Computed values

tetragonal CuPtW (P4/nmm) | r²SCAN | E$_{f}$ -0.2 eV/atom
orthorhombic AlB$_{2}$Ni$_{2}$ (Cmmm) | SCAN (remark: doubtful: it includes the strain energy of another functional's geometry) | E$_{f}$ -0.3 eV/atom
monoclinic ordered NbAl$_{0.5}$Ga$_{0.5}$ (P2/c), superlattice, 2/2 stacking | PET-OMat-S (machine-learned potential) | E$_{f}$ -0.3 eV/atom
cubic Ba$_{2}$GaNbO$_{6}$ (Fm$\bar{3}$m) | r²SCAN | E$_{f}$ -3.0 eV/atom
Cu3Ni3C2 (R-3), 2 + 2 superlattice | PBEsol | E$_{f}$ 0.3 eV/atom
tetragonal S$_{2}$Sn (I$\bar{4}$2d) | PET-OMat-S (machine-learned potential) | E$_{f}$ -0.3 eV/atom [measured: S2Sn (P-3m1): formation enthalpy = -40 kcal/mol (298 K)]
sudovikovite (PtSe$_{2}$) | optB88-vdW | E$_{f}$ -0.3 eV/atom
tetragonal CaNa$_{2}$Sb$_{2}$Sr (P$\bar{4}$m2), superlattice, 2/2 stacking | PET-MAD-S 1.6 (machine-learned potential) | E$_{f}$ -1.0 eV/atom
2H delafossite AlCuO$_{2}$ | PBEsol | E$_{f}$ -2.1 eV/atom
UCo2Ni2Sn (Imm2), 1 + 1 superlattice | PET-OMat-S (machine-learned potential) | E$_{f}$ -0.2 eV/atom
monoclinic Nb$_{5}$Ta$_{2}$V$_{5}$ (P2/m), superlattice, 1/1 stacking | PBEsol | E$_{f}$ 0.1 eV/atom
tetragonal Ca$_{2}$PtRhSi$_{2}$ (P$\bar{4}$m2), superlattice, 1/1 stacking | PBEsol | E$_{f}$ -0.9 eV/atom
rhombohedral Ag$_{2}$AlGaO$_{4}$ (R$\bar{3}$m), superlattice, 2/2 stacking | r²SCAN | E$_{f}$ -1.8 eV/atom
CaYSeS (P4mm), 2 + 2 superlattice | MACE-MPA-0 (machine-learned potential) | E$_{f}$ -2.0 eV/atom
Heusler AlCo$_{2}$Ta | PBEsol | E$_{f}$ -0.5 eV/atom
tetragonal NiPdSi (P4/nmm) | N12 | E$_{f}$ -0.8 eV/atom
orthorhombic Au$_{2}$TaWZr$_{4}$ (Pmma), superlattice, 2/2 stacking | vdW-DF3-opt1 (remark: doubtful: it includes the strain energy of another functional's geometry) | E$_{f}$ -0.3 eV/atom
rock-salt InAs (Fm-3m) | LDA | E$_{f}$ -0.1 eV/atom [measured: InAs (F-43m): formation enthalpy = -58.6 kJ/mol (298 K)]
Mg2Pt2AlGa (P-3m1), 2 + 2 superlattice | HSE06 (remark: doubtful: it includes the strain energy of another functional's geometry) | E$_{f}$ -0.8 eV/atom
tetragonal Au$_{3}$GaTe$_{4}$ (I$\bar{4}$2m) | r²SCAN | E$_{f}$ -0.1 eV/atom
rhombohedral AlAuCuSc$_{4}$Zn (R3m), superlattice, 1/1 stacking | MACE-MPA-0 (machine-learned potential) | E$_{f}$ -0.5 eV/atom
hexagonal Ni$_{3}$Sb (P6$_{3}$/mmc) | r2SCAN-L (remark: doubtful: it includes the strain energy of another functional's geometry) | E$_{f}$ -0.1 eV/atom [measured: Ni3Sb (δ, Pmmn): formation enthalpy = -75.3 kJ/mol]
trigonal C$_{2}$CrMo$_{2}$N$_{2}$Ti (P$\bar{3}$m1), superlattice, 2/2 stacking | PET-OMat-S (machine-learned potential) | E$_{f}$ -0.4 eV/atom
rhombohedral Ga$_{2}$GeTe (R$\bar{3}$m) | LDA (remark: doubtful: it includes the strain energy of another functional's geometry) | E$_{f}$ 0.0 eV/atom